SnSbS2Cl (No. 11) | r2SCAN + spin-orbit coupling | spin splitting ΔE$_{VB}$ 0.00 meV | valence-band spin-splitting strength α$_{v}$ 0.00 eV Å | magnitude of the conduction-band spin splitting 0.00 meV | k-linear conduction-band spin-splitting coefficient 0.00 eV Å
KFe(HPO$_{3}$)$_{2}$ (P6$_{3}$mc) | r2SCAN+U | pressure derivative of the band gap 33.9 meV/GPa | calculated band gap volume deformation potential -1.44 eV | calculated volume deformation potential of the minimum direct band gap -1.44 eV | logarithmic volume derivative of the magnetic moment 0.00 | modulus of hydrostatic compression 42.4 GPa
Ti$_{2}$NbZn$_{3}$ (P4/mmm) | r2SCAN | position of the reflectivity dip 550 nm | reflectance at the dip 50 %
MgAu$_{8}$Ga$_{2}$ (P-1) | r2SCAN (remark: metallic, and in good metals electrons carry most of the heat) | B/G 4.84 | longitudinal sound velocity 3.21 km/s | shear sound velocity 1.29 km/s | average sound velocity 1.46 km/s | θ$_{D}$ 167 K | glass limit of κ$_{lat}$ 0.48 W m⁻¹ K⁻¹
Y$_{3}$In$_{3}$TiS$_{8}$ (R-3m) | r2SCAN+rVV10 | mean Bader effective charge Q$_{B}$ of Y 1.99 e | mean Bader effective charge Q$_{B}$ of In 0.75 e | mean Bader effective charge Q$_{B}$ of Ti 1.87 e | mean Bader effective charge Q$_{B}$ of S -1.26 e
Ca$_{2}$InGa$_{2}$ (C2/m) | r2SCAN | optical reflectivity R at 450 nm 57 % | optical reflectivity R at 550 nm 55 % | optical reflectivity R at 633 nm 56 % | optical reflectivity R at 650 nm 57 %
Tutton salt Cs$_{2}$Mg(SeO$_{4}$)$_{2}$·6H$_{2}$O | r2SCAN | electron effective mass m$_{n}$* (density of states) 0.62 m₀ | conduction band effective density of states N$_{c}$ at room temperature 1.2e+19 cm⁻³ | gap to the next-higher conduction band 0.49 eV | hole effective mass 34 m₀ | hole density-of-states effective mass 19 m₀ | valence band effective density of states N$_{v}$ at room temperature 2e+21 cm⁻³
Ti$_{2}$Pd$_{3}$Pt (Cmmm) | r2SCAN | position of the reflectivity dip 490 nm | reflectance at the dip 55 %
CdNiPt2O6 (Cmmm) | r2SCAN+U | mean atomic volume 11.2 Å^3/atom
Ba$_{5}$V$_{5}$O$_{14}$ (C2) | r2SCAN+U | B/G 2.09 | longitudinal sound velocity 5.55 km/s | shear sound velocity 3.00 km/s | average sound velocity 3.34 km/s | θ$_{D}$ 409 K | glass limit of κ$_{lat}$ 1.1 W m⁻¹ K⁻¹
YAl2Ge2 (P-3m1) | r2SCAN | L* (CIELAB colour) 72 | a* -1 | b* -2 | metric chroma C*$_{ab}$ 2
C$_{13}$H$_{16}$N$_{2}$O$_{4}$ (P-1) | r2SCAN+rVV10 | distance between the nearest hydrogen and oxygen atoms 0.98 Å | distance between the nearest carbon and hydrogen atoms 1.08 Å | distance between the nearest carbon and oxygen atoms 1.23 Å | distance between the nearest carbon and nitrogen atoms 1.33 Å | first-neighbor distance r(C–C) 1.38 Å
C2H10ClN2O2P (P21) | r2SCAN+rVV10 | formation energy -0.67 eV atom⁻¹
Ba2Ni2ClF7 (P21/m) | r2SCAN+U | zz component of the Cl electric-field-gradient tensor in its principal axis system 10.5 ×10²¹ V/m² | (V$_{xx}$ − V$_{yy}$)/V$_{zz}$ at the Cl site 0.15 | abs(C$_{Q}$) for Cl 20.8 MHz | highest Cl NQR frequency 10.5 MHz
K$_{2}$Sc$_{2}$Bi$_{2}$S (I4/mmm) | r2SCAN+rVV10 | per-atom electron population of the occupied Bi(6p) states 4.2 | occupied Bi 6p band center relative to the Fermi level -1.64 eV | per-atom electron population of the occupied S(3p) states 4.8 | occupied S 3p band center relative to the Fermi level -4.77 eV
FeTe2 (C2/m) | r2SCAN | modulus of the Fe atomic spin moment with SO coupling 3.10 Bohr magnetons